a •N≡Si2Ga center near the Si3N4 interface with polar Al0.25Ga0.75N surfaces (1.4 Å into the amorphous Si3N4 from interface 1, the metal face, (0001), of Al0.25Ga0.75N against Si3N4) was studied in HSE06 (remark: one site in one model; shallow levels aren't counted; the carrier is trapped on other atoms nearby), where its stable defect charge at EF − EV = 0, with EV that of Al0.25Ga0.75N equals 1 e and its stable charge state for the Fermi level at the Al0.25Ga0.75N conduction band minimum equals -1 e.

an N vacancy with added H near the interface of Al2O3 on Al0.25Ga0.75N(0001) (1.5 Å into the Al0.25Ga0.75N from interface 1, the Ga face, (0001), of Al0.25Ga0.75N against Al2O3) was studied in HSE06 (remark: one site in one model; shallow levels aren't counted; the passivant doesn't stay bonded at the defect; includes a wider rearrangement of the stack; its depth differs with its charge), where its stable defect charge at EF − EV = 0, with EV that of Al0.25Ga0.75N equals 4 e and its stable charge state for the Fermi level at the Al0.25Ga0.75N conduction band minimum equals 0.00 e.